| Compound | Space group | System | observed | Functional | Remark | Result |
|---|---|---|---|---|---|---|
| Cu2Cd | P6_3/mmc | -2% uniaxial strain along [11-20] | - | DFT-PBEsol | - | volume per atom 14.1 Å3/atom |
| CaHgP | P-62m | - | - | MACE-MPA-0 (machine-learned potential) | - | formation energy -0.53 eV atom⁻¹ |
| BaSrTi2O6 | Fm-3m | - | - | DFT-PBEsol | doubtful: the cells may differ in a second way, such as a distortion that only some of them made, so their differences needn't come from the stated change | volumetric mass density 5.645 g/cm^3; average distance from each atom to its closest neighbor 2.135 Å |
| MnFe3 | C2/m | - | - | PET-OMat-S (machine-learned potential) | - | GH 64.13 GPa; isotropic Young's modulus in the Voigt–Reuss–Hill (VRH) scheme 148.5 GPa; Poisson's ratio (Hill) 0.158; polycrystalline longitudinal sound velocity 4.336 km/s; vt (polycrystal) 2.764 km/s; Debye temperature derived from elastic moduli 406.7 K |
| CaMn2Pb2 | I4/mmm | spins ferromagnetic | - | LDA (VWN) | - | magnetic moment 1.42 μB per atom |
| Pb3Zr2TiO9 | Amm2 | - | - | DFT-PBEsol | - | lattice parameter a 4.055 Å; b lattice parameter 5.753 Å; c lattice constant 17.66 Å; volumetric mass density 8.030 g/cm^3; average distance from each atom to its closest neighbor 2.056 Å |
| manganese disulfide | Pa-3 | spins ferromagnetic | MnS2 (pyrite, Pa-3): ordered moment 5 μB (for Mn) | DFT (LDA) | - | D(E) averaged from about 0.4 eV below to about 0.4 eV above EF 0.752 states/eV per atom; electron spin polarization in an energy window around EF -92.43 %; largest local magnetic moment (spin contribution) 1.048 μ_B |
| Janus SnSSe | - | +1.2% biaxial strain in the (0001) plane | - | r2SCAN+D3(BJ) | - | relative permittivity εr (electronic contribution, averaged over directions) 9.163 |
| Al2PAs | P2_13 | - | - | revPBE+D3(BJ) | - | me* 0.10 m₀ |
| InAlN2 | R3m | - | - | DFT-PBE | - | volumetric mass density 5.311 g/cm^3; average distance from each atom to its closest neighbor 1.987 Å; lattice parameter a 3.332 Å; c lattice constant 33.13 Å; mean bond length between the Al site and its 4 nearest neighbours 1.977 Å |
| GaBNP | Pmm2 | - | - | vdW-DF-C09 | - | computed band gap 0.16 eV |
| VCoP2S6 | C2 | - | - | rVV10 | - | largest local magnetic moment (spin contribution) 1.952 μ_B |